With HSEsol, we obtain for CaCs2Se2 (Ibam) a computed energy gap of 3.06 eV.